Simulation summary

WO3 (space group P21/c, No. 14), interstitial Al (Al_i), in the growth that favours it most, with chemical potentials relative to the elements of -4.81 eV for Al
functional: r2SCAN with HSE06 band edges
remark: a lower state may be missing; not checked against measurements
charge-state +3 formation energy (E_F at the VB maximum): -6.70 eV
formation energy for E_F in the middle of the band gap: -2.04 eV

ZnSe, Sn incorporated on the Se sublattice (Sn_Se), in the growth that favours it most, with chemical potentials relative to the elements of 0 eV for Sn and -1.7 eV for Se
functional: r2SCAN with HSE06 band edges
remark: an unsure finite-size correction; not checked against measurements
charge-state +4 formation energy (E_F at the VB maximum): 0.48 eV
charge-state +3 formation energy (E_F at the VB maximum): 0.79 eV

ordered Ge0.25Si0.75 (space group P-4m2, No. 115), Co incorporated on the Si sublattice (Co_Si), an ordered alloy, on the 1c site with 4 Si neighbours at a mean 2.36 Å, in the growth that favours it most, with chemical potentials relative to the elements of -1.23 eV for Co and 0 eV for Si
functional: r2SCAN with HSE06 band edges
remark: not checked against measurements
charge-state +1 formation energy (E_F at the VB maximum): 2.83 eV
charge-state 0 formation energy (E_F at the VB maximum): 3.12 eV
charge-state -1 formation energy (E_F at the VB maximum): 3.76 eV
charge-state -2 formation energy (E_F at the VB maximum): 4.75 eV
formation energy for E_F in the middle of the band gap: 3.12 eV

AlSb, interstitial N (N_i), in the growth that favours it most, with chemical potentials relative to the elements of -2.87 eV for N
functional: r2SCAN+rVV10 with HSE06 band edges
remark: a lower state may be missing; not checked against measurements
charge-state +1 formation energy (E_F at the VB maximum): 4.08 eV
charge-state 0 formation energy (E_F at the VB maximum): 4.24 eV
charge-state -1 formation energy (E_F at the VB maximum): 5.08 eV
charge-state -3 formation energy (E_F at the VB maximum): 7.31 eV
formation energy for E_F in the middle of the band gap: 4.20 eV

ZnInGaO4 (space group R3m, No. 160), interstitial Si (Si_i), in the growth that favours it most, with chemical potentials relative to the elements of -3.15 eV for Si
functional: r2SCAN with HSE06 band edges
remark: a lower state may be missing; not checked against measurements
charge-state +2 formation energy (E_F at the VB maximum): -1.50 eV

cubic SrTiO3 (space group Pm-3m, No. 221), interstitial Co (Co_i), in the growth that favours it most, with chemical potentials relative to the elements of 0 eV for Co
functional: r2SCAN with HSE06 band edges
remark: a lower state may be missing; not checked against measurements
charge-state +5 formation energy (E_F at the VB maximum): -3.80 eV
charge-state +4 formation energy (E_F at the VB maximum): -4.06 eV
charge-state +3 formation energy (E_F at the VB maximum): -3.19 eV
charge-state +2 formation energy (E_F at the VB maximum): -1.75 eV
charge-state +1 formation energy (E_F at the VB maximum): 0.91 eV
formation energy for E_F in the middle of the band gap: 1.58 eV

sinoite (Si2ON2), interstitial Pt (Pt_i), in the growth that favours it most, with chemical potentials relative to the elements of -0.31 eV for Pt
functional: r2SCAN with HSE06 band edges
remark: a lower state may be missing; an unsure finite-size correction; not checked against measurements
charge-state +2 formation energy (E_F at the VB maximum): 0.87 eV
charge-state -3 formation energy (E_F at the VB maximum): 20.85 eV
charge-state -4 formation energy (E_F at the VB maximum): 26.82 eV

4H-SiC, Sb incorporated on the Si sublattice (Sb_Si), on the 2b site with 4 C neighbours at a mean 1.89 Å, in the growth that favours it most, with chemical potentials relative to the elements of 0 eV for Sb and -0.59 eV for Si
functional: r2SCAN with HSE06 band edges
remark: not checked against measurements
charge-state +1 formation energy (E_F at the VB maximum): 1.48 eV
formation energy for E_F in the middle of the band gap: 3.05 eV

ZrO2 (space group P42/nmc), Mn on Zr's site, in the growth that favours it most, with chemical potentials relative to the elements of -2.88 eV for Mn and -7.84 eV for Zr
functional: r2SCAN with HSE06 band edges
remark: the defect may not keep this charge in a larger cell; not checked against measurements
charge-state -3 formation energy (E_F at the VB maximum): 12.94 eV

2H-WSe2, Be incorporated on the W sublattice (Be_W), in the growth that favours it most, with chemical potentials relative to the elements of -1.88 eV for Be and -1.83 eV for W
functional: r2SCAN+rVV10 with HSE06 band edges
remark: the defect may not keep this charge in a larger cell; not checked against measurements
charge-state +2 formation energy (E_F at the VB maximum): 4.33 eV

MgAl2O4 spinel (space group Fd-3m, No. 227), N incorporated on the O sublattice (N_O), with the pure elements as reservoirs
functional: HSE06 hybrid DFT
remark: not checked against measurements
charge-state 0 formation energy (E_F at the VB maximum): 6.25 eV
charge-state -1 formation energy (E_F at the VB maximum): 8.96 eV

wurtzite CdSe, In incorporated on the Cd sublattice (In_Cd), in the growth that favours it most, with chemical potentials relative to the elements of 0 eV for In and -0.14 eV for Cd
functional: r2SCAN+rVV10 with HSE06 band edges + a hydrogenic model with r2SCAN's band mass
remark: not checked against measurements
charge-state 0 formation energy (E_F at the VB maximum): 0.32 eV

B-Ta2O5, Pt incorporated on the Ta sublattice (Pt_Ta), with the pure elements as reservoirs
functional: HSE06 hybrid DFT
remark: not converged with the cell's size; a hybrid suits this metal reservoir poorly; not checked against measurements
charge-state +3 formation energy (E_F at the VB maximum): 8.29 eV

CdI2-type HfS2, interstitial Si (Si_i), in the growth that favours it most, with chemical potentials relative to the elements of 0 eV for Si
functional: r2SCAN+rVV10 with HSE06 band edges
remark: a lower state may be missing; the guest may have taken a host atom's site; not converged with the cell's size; not checked against measurements
charge-state +4 formation energy (E_F at the VB maximum): -2.78 eV

monoclinic HfO2 (space group P21/c), interstitial Mo, in the growth that favours it most, with chemical potentials relative to the elements of 0 eV for Mo
functional: r2SCAN with HSE06 band edges
remark: a lower state may be missing; an unsure finite-size correction; not checked against measurements
charge-state +6 formation energy (E_F at the VB maximum): -7.93 eV
charge-state +5 formation energy (E_F at the VB maximum): -7.50 eV
charge-state +4 formation energy (E_F at the VB maximum): -6.13 eV
charge-state +3 formation energy (E_F at the VB maximum): -4.18 eV

rhombohedral Bi2Te3 (space group R-3m), B on Bi's site, in the growth that favours it most, with chemical potentials relative to the elements of 0 eV for B and -0.67 eV for Bi
functional: r2SCAN+rVV10 with HSE06 band edges
remark: not checked against measurements
charge-state 0 formation energy (E_F at the VB maximum): 1.67 eV
formation energy for E_F in the middle of the band gap: 1.67 eV

ordered Sc0.125Al0.875N (space group Cm, No. 8), interstitial Si (Si_i), an ordered alloy, in the growth that favours it most, with chemical potentials relative to the elements of 0 eV for Si
functional: r2SCAN with HSE06 band edges
remark: a lower state may be missing; the guest may have taken a host atom's site; an unsure finite-size correction; not checked against measurements
charge-state +4 formation energy (E_F at the VB maximum): -4.85 eV
charge-state +3 formation energy (E_F at the VB maximum): -2.43 eV
formation energy for E_F in the middle of the band gap: 5.59 eV

zircon-type HfSiO4, Al incorporated on the Hf sublattice (Al_Hf), in the growth that favours it most, with chemical potentials relative to the elements of -6.64 eV for Al and -9.45 eV for Hf
functional: r2SCAN with HSE06 band edges + a polaron self-interaction correction
remark: not checked against measurements
charge-state 0 formation energy (E_F at the VB maximum): 3.57 eV

ceria (CeO2), Mg incorporated on the Ce sublattice (Mg_Ce), in the growth that favours it most, with chemical potentials relative to the elements of -4.85 eV for Mg and -8.97 eV for Ce
functional: r2SCAN with HSE06 band edges
remark: not checked against measurements
charge-state +3 formation energy (E_F at the VB maximum): 1.45 eV
charge-state +1 formation energy (E_F at the VB maximum): 2.41 eV
charge-state 0 formation energy (E_F at the VB maximum): 3.60 eV
charge-state -1 formation energy (E_F at the VB maximum): 5.64 eV
charge-state -2 formation energy (E_F at the VB maximum): 6.52 eV
formation energy for E_F in the middle of the band gap: 2.89 eV

ordered Hf0.5Zr0.5O2 (space group P21, No. 4), interstitial As (As_i), an ordered alloy, in the growth that favours it most, with chemical potentials relative to the elements of 0 eV for As
functional: r2SCAN with HSE06 band edges
remark: a lower state may be missing; not checked against measurements
charge-state +3 formation energy (E_F at the VB maximum): -2.08 eV
charge-state +2 formation energy (E_F at the VB maximum): 1.19 eV
charge-state +1 formation energy (E_F at the VB maximum): 3.81 eV
charge-state 0 formation energy (E_F at the VB maximum): 7.55 eV
charge-state -1 formation energy (E_F at the VB maximum): 10.80 eV
charge-state -2 formation energy (E_F at the VB maximum): 14.83 eV

cristobalite-like GeSe2 (space group I-42d, No. 122), interstitial B (B_i), with the pure elements as reservoirs
functional: HSE06 hybrid DFT
remark: a lower state may be missing; the guest may have taken a host atom's site; not checked against measurements
charge-state +2 formation energy (E_F at the VB maximum): 0.30 eV
charge-state +1 formation energy (E_F at the VB maximum): 0.78 eV

rutile GeO2 (space group P42/mnm), interstitial B, in the growth that favours it most, with chemical potentials relative to the elements of -2.26 eV for B
functional: r2SCAN with HSE06 band edges + a hydrogenic model with r2SCAN's band mass
remark: a lower state may be missing; not checked against measurements
charge-state 0 formation energy (E_F at the VB maximum): 5.49 eV

ferroelectric LiNbO3, P incorporated on the Li sublattice (P_Li), in the growth that favours it most, with chemical potentials relative to the elements of -0.66 eV for P and -2.06 eV for Li
functional: r2SCAN with HSE06 band edges
remark: not checked against measurements
charge-state +4 formation energy (E_F at the VB maximum): -11.94 eV
charge-state +2 formation energy (E_F at the VB maximum): -4.30 eV
charge-state 0 formation energy (E_F at the VB maximum): 4.44 eV
formation energy for E_F in the middle of the band gap: -1.88 eV

α-SnO (space group P4/nmm, No. 129), interstitial Ta (Ta_i), in the growth that favours it most, with chemical potentials relative to the elements of -3.77 eV for Ta
functional: r2SCAN+rVV10 with HSE06 band edges
remark: an unsure finite-size correction; a lower state may be missing; the defect may not keep this charge in a larger cell; not checked against measurements
charge-state +3 formation energy (E_F at the VB maximum): 5.56 eV

tetragonal MgF2, Ge incorporated on the Mg sublattice (Ge_Mg), in the growth that favours it most, with chemical potentials relative to the elements of 0 eV for Ge and -4.7 eV for Mg
functional: r2SCAN with HSE06 band edges
remark: not checked against measurements
charge-state +1 formation energy (E_F at the VB maximum): -2.57 eV
charge-state 0 formation energy (E_F at the VB maximum): 1.53 eV
charge-state -1 formation energy (E_F at the VB maximum): 10.39 eV
charge-state -2 formation energy (E_F at the VB maximum): 20.09 eV
formation energy for E_F in the middle of the band gap: 1.53 eV

β-Si3N4 (space group P63/m), interstitial Ti, with the pure elements as reservoirs
functional: HSE06 hybrid DFT
remark: a lower state may be missing; a hybrid suits this metal reservoir poorly; not checked against measurements
charge-state -4 formation energy (E_F at the VB maximum): 26.80 eV

zinc-blende BP, Cl incorporated on the P sublattice (Cl_P), in the growth that favours it most, with chemical potentials relative to the elements of -1.41 eV for Cl and -0.7 eV for P
functional: r2SCAN with HSE06 band edges
remark: not checked against measurements
charge-state +2 formation energy (E_F at the VB maximum): 3.53 eV
charge-state +1 formation energy (E_F at the VB maximum): 4.22 eV
charge-state 0 formation energy (E_F at the VB maximum): 5.69 eV
formation energy for E_F in the middle of the band gap: 5.20 eV

rutile (TiO2), interstitial Zn (Zn_i), in the growth that favours it most, with chemical potentials relative to the elements of 0 eV for Zn
functional: r2SCAN with HSE06 band edges + a polaron self-interaction correction
remark: a lower state may be missing; not checked against measurements
charge-state +1 formation energy (E_F at the VB maximum): -0.99 eV

ordered In0.75Al0.25As (space group P-43m, No. 215), W incorporated on the Al sublattice (W_Al), an ordered alloy, in the growth that favours it most, with chemical potentials relative to the elements of 0 eV for W and -1.03 eV for Al
functional: r2SCAN+rVV10 with HSE06 band edges
remark: not checked against measurements
charge-state +2 formation energy (E_F at the VB maximum): 1.72 eV
charge-state +1 formation energy (E_F at the VB maximum): 1.74 eV
formation energy for E_F in the middle of the band gap: 2.26 eV

zinc-blende InAs (space group F-43m), Ru on In's site, in the growth that favours it most, with chemical potentials relative to the elements of -0.34 eV for Ru and -0.19 eV for In
functional: r2SCAN+rVV10 with HSE06 band edges
remark: not checked against measurements
charge-state +1 formation energy (E_F at the VB maximum): 1.90 eV
formation energy for E_F in the middle of the band gap: 2.11 eV

alpha-GeSe (space group Pnma, No. 62), Al incorporated on the Ge sublattice (Al_Ge), in the growth that favours it most, with chemical potentials relative to the elements of -1.81 eV for Al and 0 eV for Ge
functional: r2SCAN+rVV10 with HSE06 band edges
remark: not checked against measurements
charge-state +1 formation energy (E_F at the VB maximum): 1.06 eV
charge-state 0 formation energy (E_F at the VB maximum): 1.56 eV
charge-state -1 formation energy (E_F at the VB maximum): 2.31 eV
formation energy for E_F in the middle of the band gap: 1.56 eV

tetragonal BaTiO3, Sn incorporated on the Ti sublattice (Sn_Ti), in the growth that favours it most, with chemical potentials relative to the elements of 0 eV for Sn and -4.7 eV for Ti
functional: r2SCAN with HSE06 band edges
remark: the perfect host is probably unstable at 0 K; not checked against measurements
charge-state 0 formation energy (E_F at the VB maximum): 0.11 eV
formation energy for E_F in the middle of the band gap: 0.11 eV